Computed values

otherwise Cl-covered Si(001)-2×1, reaction GeH3SiH3(g) → GeH3* + SiH3* (dissociative adsorption) at the two atoms of one dimer (bare Si and bare Si), 2.36 nm² cell by transition-state theory on HSE06-D3(BJ)//r²SCAN+rVV10 (remark: r2SCAN+rVV10 missed its lab check on barriers; a lower path may exist) => base-10 logarithm of the forward reaction rate constant (s⁻¹) from the adsorbed complex at 800 °C 8.8, base-10 logarithm of the forward reaction rate constant (s⁻¹) from the adsorbed complex at 1000 °C 9.4